Calculated properties

SiO$_{2}$ (amorphous, Si-CH$_{3}$ surface density 4.1/nm²), reaction aniline → NHPh* + H* (by N-H scission, opening one of the surface's Si-O bonds), A = 1.45 nm² per cell
functional: r²SCAN+rVV10
remark: one patch of a glass that a learned potential made; the saddle covers only part of the step; the slab may have a lower form
net Bader charge of the reacting Si atom at the TS: 3.32 e
net Bader charge of the reacting O atom at the TS: -1.56 e
net Bader charge of the reacting N atom at the TS: -1.48 e
net Bader charge of the reacting H atom at the TS: 0.61 e